{"compound": "gamma-trisilicon tetranitride", "method": "PBE+D3(BJ)", "energy relative to the I-43d structure [meV/atom]": -30.33}